First-principles data

Q: What does DFT-HSE06 give for a bromine atom occupying a sulfur lattice site (site 2 of 3) in ordered Cd$_{0.75}$Hg$_{0.25}$S$_{0.75}$Te$_{0.25}$ (No. 25) (sublattice concentration 1/12)?
A: The calculated largest spacing between adjacent energy levels near the Fermi level is 0.834 eV and the calculated ε(lowest unoccupied) − ε(highest occupied) is 0.000 eV.

Task: estimate the TASK result for a slab cut parallel to the (010) plane of MgOsO$_4$ (t$_{film}$ ≈ 13 Å, surface ∥ parent {110}_tet).
Answer: vacuum work function 5.8 eV

Task: estimate the DFT-HSE06 result for a (11-20) slab of Ba$_2$CaBiO$_6$ (No. 148) (t$_{film}$ = 6.1 Å).
Answer: calculated electronic band gap 0.0 eV

Task: estimate the DFT-HSE06 result for a (11-20) slab of TiAgIn (No. 194) (t$_{film}$ = 9.3 Å) (remark: doubtful: it includes the strain energy of another functional's geometry).
Answer: E$_{surf}$ 1.2 J/m²